Calculated properties

Formula & Case & Functional & Remark & Result \\
\hline
Si(100)-(2×1) slab fully Cl-capped at the dimers, one Cl per dimer atom & etch step H(g) → H (on its neighbour Si), with the surface's Si-Si parted (the first reaction of H• near the Si-Si back bond of (*Si)2(*SiCl)SiCl), 1.18 nm² slab cell & HSE06-D3(BJ)//r2SCAN+rVV10 & this method missed its lab check on barriers; a lower path may exist; another bond may react more easily; semilocal DFT tends to lower or remove radicals' barriers; the saddle may be that of another motion & activation barrier (from the adsorbed state) 0.05 eV; transition-state energy (relative to the separated reactants) 0.03 eV; reverse barrier 0.94 eV; overall barrier (largest rise from any state to a later one) 0.05 eV \\
amorphous SiO2 with 4.1 OH per nm² & etch step (*O)3SiF + HF(g) + H2O(g) → (*O)2SiF2 + *OH + H2O(g) (HF breaking the Si-O back bond, with H2O as the proton's relay), at a site where one Si atom starts bonded to F at 1.58, O at 1.60, O at 1.61, O at 1.63 Å, 1.45 nm² cell & ωB97M-V//r2SCAN+rVV10 with a CCSD(T) cluster correction & r2SCAN+rVV10 missed its lab check on barriers; one patch of a glass that a learned potential made; one site of one small amorphous model; the reference surface relaxed to a lower form; the surface is metastable, as it has a lower form & activation barrier (from the adsorbed state) 1.03 eV; transition-state energy (relative to the separated reactants) -0.13 eV; reverse barrier (from the adsorbed products) 1.84 eV \\